First-principles data

compound	symmetry	system	functional	remark	result
barium hafnium sulfide	R-3c	point defect Sr_Ba, substitution level 1/6	HISS	-	calculated width of the largest electronic gap close to E_F 2.416 eV; calculated occupied-unoccupied gap 2.416 eV
PtNiF2	R-3m	(11-20) surface, 8.4 Å film	optB86b-vdW	doubtful: it includes the strain energy of another functional's geometry	surface formation energy 0.79 J/m^2